Q: What does GGA-PBEsol give for titanium monosilicide (TiSi) [Cmmm] (+4.5% (010) biaxial strain, out-of-plane dimension fixed) (remark: without LO-TO splitting)?
A: The top zone-centre optical mode is 295 cm^-1.

Task: estimate the SevenNet-l3i5 (machine-learned potential) result for 2H-gold (+1% (11-20) biaxial strain, out-of-plane dimension fixed) (remark: without LO-TO splitting).
Answer: top zone-centre optical mode 98 cm^-1

Task: estimate the rev-vdW-DF2 result for calcium difluoride (CaF2) [Fm-3m].
Answer: computed VBM–CBM gap 7.03 eV
When it is measured, the band gap is 12.6 eV.

Task: estimate the GFN1-xTB (tight binding) result for ordered Ge0.2Si0.8 [R-3m].
Answer: V/N 22.4 Å3/atom